Computed values

| Compound | Case | Theory | Remark | Result |
|---|---|---|---|---|
| a-In-Ga-O (cation ratio In:Ga = 1:5) | Ga atom (bonded to 5 O at 1.85 to 2.07 Å) (the lower in coupling of 2 such), defect-free, quenched sample 1 | DFT-r2SCAN | such values missed their lab check; a learned potential made the glass | gallium-71 quadrupolar coupling C_Q -21.8 MHz; asymmetry ηQ of the quadrupole coupling tensor 0.87 |
| InGaZnO4 (amorphous) | Ga atom (bonded to 4 O; 3.44 Å from the defect) at an O vacancy (charge +2; the missing O was bonded to 1 In, 1 Ga and 2 Zn; nearest metals Zn at 1.9 Å, Ga at 2.4 Å, Zn at 2.5 Å, In at 2.6 Å and Ga at 3.4 Å) | HSE06 on r²SCAN geometries | such values missed their lab check; a learned potential made the glass; includes a lasting rearrangement of the glass | gallium-71 quadrupolar coupling C_Q 12.2 MHz |
| Ga2O3 (amorphous) | Ga atom (bonded to 4 O at 1.80 to 1.94 Å), defect-free, quenched sample 1 | LAK on r²SCAN geometries | such values missed their lab check; a learned potential made the glass | gallium-71 quadrupolar coupling C_Q -12.4 MHz |
| amorphous InGaZnO_x (In/Ga/Zn molar ratio 1/3/2) | Ga atom (bonded to 4 O; 2.14 Å from the defect) at an O vacancy (charge 0; the missing O was bonded to 3 Ga; nearest metals Ga at 1.4 Å, Ga at 1.7 Å, Ga at 2.1 Å, Ga at 3.5 Å and Ga at 3.5 Å) | DFT-r2SCAN | such values missed their lab check; a learned potential made the glass | gallium-71 quadrupolar coupling C_Q -20.1 MHz; asymmetry ηQ of the quadrupole coupling tensor 0.33 |
| amorphous InGaZnO_x (In/Ga/Zn molar ratio 2/2/1) | Ga atom (bonded to 4 O at 1.80 to 1.89 Å) (the lower in coupling of 2 such), defect-free, quenched sample 4 | HSE06 on r²SCAN geometries | such values missed their lab check; a learned potential made the glass | gallium-71 quadrupolar coupling C_Q -17.9 MHz |
| a-In-Ga-O (cation ratio In:Ga = 1:2) | Ga atom (bonded to 5 O; 3.80 Å from the defect) at an O vacancy holding one H (charge -1; as H on metal; the missing O was bonded to 4 Ga; nearest metals Ga at 1.7 Å, Ga at 2.0 Å, Ga at 2.2 Å, Ga at 2.2 Å and Ga at 3.3 Å) | HSE06 on r²SCAN geometries | such values missed their lab check; a learned potential made the glass; it may ionize in a larger cell; metals trap two of the electrons, and in HSE06 such forms are almost never as stable as charge +1 | gallium-71 quadrupolar coupling C_Q -12.5 MHz |
| amorphous InGaZnO_x (In/Ga/Zn molar ratio 1/2/1) | Ga atom (bonded to 4 O; 2.89 Å from the defect) at an O vacancy holding one H (charge -1; as H on metal; the missing O was bonded to 3 In and 1 Ga; nearest metals Ga at 2.3 Å, In at 2.3 Å, In at 2.4 Å, In at 2.5 Å and Zn at 3.1 Å) | HSE06 on r²SCAN geometries | such values missed their lab check; a learned potential made the glass; it may ionize in a larger cell; metals trap two of the electrons, and in HSE06 such forms are almost never as stable as charge +1; includes a lasting rearrangement of the glass | gallium-71 quadrupolar coupling C_Q -16.7 MHz |
| amorphous Ga-Zn oxide (Ga:Zn = 5:1) | Ga atom (bonded to 4 O; 2.32 Å from the defect) at an O vacancy holding one H (charge +1; as H on metal; the missing O was bonded to 3 Ga; nearest metals Ga at 2.0 Å, Ga at 2.4 Å, Ga at 2.5 Å, Ga at 3.1 Å and Zn at 3.5 Å) | LAK on r²SCAN geometries | such values missed their lab check; a learned potential made the glass | gallium-71 quadrupolar coupling C_Q -30.9 MHz |
| amorphous InGaZnO_x (In/Ga/Zn molar ratio 1/4/1) | Ga atom (bonded to 4 O at 1.82 to 1.85 Å), defect-free, quenched sample 1 | LAK on r²SCAN geometries | such values missed their lab check; a learned potential made the glass | gallium-71 quadrupolar coupling C_Q 19.5 MHz |
| amorphous InGaZnO_x (In/Ga/Zn molar ratio 2/1/3) | Ga atom (bonded to 5 O; to 4 O without the defect; 2.77 Å from the defect) at interstitial H (charge +1; as a hydroxyl; nearest metals Zn at 2.3 Å, Zn at 2.3 Å, Zn at 2.7 Å, Zn at 2.7 Å and Ga at 2.8 Å) | DFT-r2SCAN | such values missed their lab check; a learned potential made the glass | gallium-71 quadrupolar coupling C_Q 12.8 MHz; asymmetry ηQ of the quadrupole coupling tensor 0.56 |
| a-Ga-Zn-O (cation ratio Ga:Zn = 2:1) | Ga atom (bonded to 4 O at 1.80 to 1.87 Å) (the lower in coupling of 2 such), defect-free, quenched sample 1 | r²SCAN with semicore states | such values missed their lab check; a learned potential made the glass | gallium-71 quadrupolar coupling C_Q -14.8 MHz |
| amorphous In-Ga-Zn oxide (In:Ga:Zn = 1:3:6) | Ga atom (neighbours O at 1.84, 1.90 and 1.91 Å; H at 1.56 Å; nearest metal Zn at 2.91 Å; 1.56 Å from the defect) at an O vacancy holding one H (charge +1; as H on metal; the missing O was bonded to 1 In, 1 Ga and 1 Zn; nearest metals Ga at 2.0 Å, Zn at 2.3 Å, In at 2.7 Å, Zn at 3.3 Å and Zn at 3.5 Å) | HSE06 on r²SCAN geometries | such values missed their lab check; a learned potential made the glass; includes a lasting rearrangement of the glass | gallium-71 quadrupolar coupling C_Q -28.8 MHz; asymmetry ηQ of the quadrupole coupling tensor 0.77 |
| amorphous In-Ga-Zn oxide (In:Ga:Zn = 3:2:1) | Ga atom (bonded to 4 O; to 5 O without the defect; 2.17 Å from the defect) at an O vacancy (charge 0; the missing O was bonded to 2 In and 2 Ga; nearest metals In at 1.9 Å, Ga at 2.2 Å, In at 2.3 Å, Ga at 2.4 Å and In at 2.9 Å) | LAK on r²SCAN geometries | such values missed their lab check; a learned potential made the glass | gallium-71 quadrupolar coupling C_Q -14.7 MHz |
| amorphous In-Ga oxide (In:Ga = 1:1) | Ga atom (with a share of the trapped electrons; neighbours O at 1.86, 1.90 and 1.99 Å; nearest metal In at 2.55 Å; 1.61 Å from the defect) at an O vacancy (charge 0; the missing O was bonded to 1 In and 2 Ga; nearest metals Ga at 1.6 Å, In at 2.2 Å, Ga at 3.1 Å, Ga at 3.7 Å and In at 3.8 Å) | LAK on r²SCAN geometries | such values missed their lab check; a learned potential made the glass | gallium-71 quadrupolar coupling C_Q -25.1 MHz; asymmetry ηQ of the quadrupole coupling tensor 0.53 |
| amorphous Ga-Zn oxide (Ga:Zn = 1:5) | Ga atom (bonded to 4 O at 1.80 to 1.87 Å) (the higher in coupling of 2 such), defect-free, quenched sample 1 | r²SCAN with semicore states | such values missed their lab check; a learned potential made the glass | gallium-71 quadrupolar coupling C_Q 17.2 MHz |
| amorphous InGaZnO_x (In/Ga/Zn molar ratio 1/1/4) | Ga atom (bonded to 4 O at 1.84 to 1.87 Å), defect-free, quenched sample 4 | HSE06 on r²SCAN geometries | such values missed their lab check; a learned potential made the glass | gallium-71 quadrupolar coupling C_Q 8.5 MHz |